Computed values

Q: What does r2SCAN+U give for Tutton's salt Cs2Fe(SO4)2·6H2O?
A: The VB1–VB2 splitting in the spin channel of the VBM is 0.00 eV and the energy separation between the spin-up and spin-down valence-band maxima is 1.48 eV.

Task: estimate the r2SCAN meta-GGA result for TlCuInF6 in Imma.
Answer: VB1–VB2 splitting in the spin channel of the VBM 0.10 eV

Task: estimate the r2SCAN+U result for KPb2UBr8 in #10.
Answer: VB1–VB2 splitting in the spin channel of the VBM 0.00 eV and energy separation between the spin-up and spin-down valence-band maxima 1.77 eV

Task: estimate the r2SCAN+U result for CaCrGe2O6 in P21/c.
Answer: VB1–VB2 splitting in the spin channel of the VBM 0.00 eV

Task: estimate the r2SCAN+U+rVV10 result for Cs2WCl4F2 in C2/m.
Answer: VB1–VB2 splitting in the spin channel of the VBM 0.42 eV

Q: What does r2SCAN+U+rVV10 give for Cs2CdMnCl6 in #225?
A: The VB1–VB2 splitting in the spin channel of the VBM is 0.49 eV.

Task: estimate the r2SCAN meta-GGA result for La2ScTiS6 in #14.
Answer: VB1–VB2 splitting in the spin channel of the VBM 0.00 eV

Task: estimate the r2SCAN+U result for NaCoHP2O7 in P1.
Answer: VB1–VB2 splitting in the spin channel of the VBM 0.01 eV

Task: estimate the r2SCAN meta-GGA result for CmMnSbO in P4/nmm.
Answer: VB1–VB2 splitting in the spin channel of the VBM 0.00 eV

Q: What does r2SCAN meta-GGA give for CeHo3S6 in #11?
A: The VB1–VB2 splitting in the spin channel of the VBM is 0.00 eV and the energy separation between the spin-up and spin-down valence-band maxima is 0.84 eV.

Q: What does r2SCAN meta-GGA give for Ba2Fe2OS2F2 in #139?
A: The VB1–VB2 splitting in the spin channel of the VBM is 0.12 eV.

Task: estimate the r2SCAN+U+rVV10 result for CsKFe2I8 in #12.
Answer: VB1–VB2 splitting in the spin channel of the VBM 0.01 eV

Q: What does r2SCAN+U+rVV10 give for Rb2CrCl3F in #71?
A: The VB1–VB2 splitting in the spin channel of the VBM is 1.27 eV.

Task: estimate the r2SCAN+U result for Li3CeBr6 in C2.
Answer: VB1–VB2 splitting in the spin channel of the VBM 1.35 eV and energy separation between the spin-up and spin-down valence-band maxima 1.34 eV

Q: What does r2SCAN meta-GGA give for Ca2PuO4 in #55?
A: The VB1–VB2 splitting in the spin channel of the VBM is 0.00 eV.

Q: What does r2SCAN meta-GGA give for K4RhO4 in #12?
A: The VB1–VB2 splitting in the spin channel of the VBM is 0.18 eV.

Task: estimate the r2SCAN+U result for Ag2FeGaO4 in #164.
Answer: VB1–VB2 splitting in the spin channel of the VBM 0.00 eV

Task: estimate the r2SCAN meta-GGA result for PtRuO4 in #14.
Answer: VB1–VB2 splitting in the spin channel of the VBM 0.00 eV

Q: What does r2SCAN+rVV10 give for ReH2Br6 in #14?
A: The VB1–VB2 splitting in the spin channel of the VBM is 0.00 eV.

Task: estimate the r2SCAN meta-GGA result for Cs3Te2OF10 in #139.
Answer: VB1–VB2 splitting in the spin channel of the VBM 1.13 eV

Task: estimate the r2SCAN+U+rVV10 result for RbAgFeBr5 in #15.
Answer: VB1–VB2 splitting in the spin channel of the VBM 0.01 eV

Q: What does r2SCAN+U give for CsRb2UCl6 in #14?
A: The VB1–VB2 splitting in the spin channel of the VBM is 0.00 eV.

Task: estimate the r2SCAN+U result for BiMo2F11 in #72.
Answer: VB1–VB2 splitting in the spin channel of the VBM 0.00 eV

Task: estimate the r2SCAN meta-GGA result for SrPuNbO6 in #163.
Answer: VB1–VB2 splitting in the spin channel of the VBM 0.01 eV